Computed values

1. tetragonal Y₂La₉Ca in P4/mmm, V_La⁰ defect (site 4 of 4), 24-atom cell, μi = μi(pure element): TM (remark: doubtful: it includes the strain energy of another functional's geometry) formation energy 1.94 eV